lead tin selenide (Pb₂SnSe₃) in P3̄m1, no. 164, (112̄0)-oriented surface, 4.3 Å thick film; DFT-r2SCAN; conduction band minimum below the vacuum level 3.24 eV
ordered Sn₀.₅Si₀.₅O₂ in Pmn2₁, no. 31, (100)-oriented surface, 7.5 Å thick film; PBE+D3(BJ) (remark: doubtful: the cell's symmetry or starting geometry may have kept it from a lower structure); conduction band minimum below the vacuum level 6.03 eV
indium gallium nitride (In₅GaN₆) in P31m, no. 157, (101̄0)-oriented surface, 10.4 Å thick film; DFT-HSE06; conduction band minimum below the vacuum level 4.42 eV
ordered Sc₀.₅Al₀.₅N in Pna2₁, no. 33, (010)-oriented surface, 13.7 Å thick film; DFT-HSE06; conduction band minimum below the vacuum level 1.65 eV